DFT results

When a bilayer of α-In2Se3 (fourfold side up) on α-In2Se3 (fourfold side down) in AbBcA AcBbA stacking (at 2 GPa vertical pressure, sites listed from the bottom up, capitals for anions) is calculated with rev-vdW-DF2 (remark: not checked against measurements; a layer's own planes slip at some shifts, so it may keep its form only by symmetry; sensitive to the choice of valence shells), the energy (enthalpy) relative to AbBcA BaCcB stacking is 257.65 meV per unit cell and the vertical distance between the nearest atomic planes of adjacent layers is 3.469 Å.